Computed values

compound & space group & system & functional & remark & result \\
\hline
Li$_{8}$TiO$_{6}$ & P6$_{3}$cm & - & r2SCAN & - & ΔE$_{f}$ -2.33 eV per atom \\
Au$_{4}$In$_{3}$Pb$_{3}$ & P3m1 & - & r2SCAN & - & average volume per atom 25.2 Å3/atom \\
Bi$_{3}$AsTe$_{3}$S$_{3}$ & Cm & - & rev-vdW-DF2 & - & crystallographic density D$_{x}$ 6.73 g/cc; E$_{hull}$ (compound itself excluded from the hull) 56 meV atom⁻¹ \\
Ga2Te5 & I4/m & - & r2SCAN with spin-orbit coupling & - & E$_{inv}$ (r2SCAN, negative for inverted bands) 1.69 eV \\
Na3BP2 & P21/c & - & r2SCAN & - & ΔE$_{f}$ -0.47 eV per atom \\
BiNiIO$_{6}$ & P312 & - & r2SCAN+U & - & crystallographic density D$_{x}$ 7.01 g/cc; E$_{hull}$ (compound itself excluded from the hull) -71 meV atom⁻¹ \\
ZrIr$_{3}$Si$_{2}$ & C2/m & - & r2SCAN+rVV10 & - & average volume per atom 15.3 Å3/atom \\
Ni$_{2}$Mn$_{3}$O$_{8}$ & C2/m & - & r2SCAN+U & without LO-TO splitting & highest optical phonon frequency at Γ 717 cm^-1 \\
potassium metaarsenate (KAsO$_{3}$) & P$\bar{1}$ & - & r2SCAN & without LO-TO splitting & highest optical phonon frequency at Γ 961 cm^-1 \\
MgCdSe$_{2}$ & P$\bar{4}$m2 & - & HSEsol, of the electrons alone, at long wavelengths & - & refractive index anisotropy (Δn) 0.013; refractive index 2.266 \\
Bi3ScMo2O12 & C2/c & (110) surface & r2SCAN & - & ionisation energy 8.24 eV \\
Zr$_{3}$O & Cmmm & (100) face & r2SCAN & - & surface energy σ 1.86 J/m2 \\
LaCu$_{2}$Si$_{2}$ & I4/mmm & - & phonons alone in r2SCAN, at 300 K & - & electron λ$_{mfp}$ (300 K, r2SCAN, any SOC correction applied) 12.6 nm; phonon contribution to the electrical resistivity at room temperature at the r2SCAN level, with any spin-orbit coupling (SOC) correction included 12.92 micro-ohm cm \\
LaAu2Zn3 & P6/mmm & (10-10) surface & r2SCAN & - & surface energy σ 1.05 J/m2 \\
InSbSe & Pnma & temperature: 600, bands: hse06, carriers: holes, doping: 19 & AMSET without the carriers' screening of phonons (r2SCAN's bands fitted to HSE06's, with spin-orbit coupling) & - & AMSET hole drift mobility at T = 600 K 16 cm² V⁻¹ s⁻¹; hole drift mobility along the second-best axis at T = 600 K from AMSET 15 cm² V⁻¹ s⁻¹; polar optical phonon (POP) fraction of intrinsic hole scattering at 600 K 95 %; Fröhlich scattering rate for holes in the pristine material at 600 K 151.3 per ps; hole drift mobility μ computed using AMSET at a carrier density of 10¹⁹ cm⁻³ and 600 K 13 cm² V⁻¹ s⁻¹; σ (p = 10¹⁹ cm⁻³, 600 K, AMSET) 21 S/cm \\
zinc-blende CdTe & F-43m & - & a photodiode's simulation (drift-diffusion, with HSE06's gap and AMSET on r2SCAN's bands) & - & quantum efficiency at a wavelength of 355 nm 100 % \\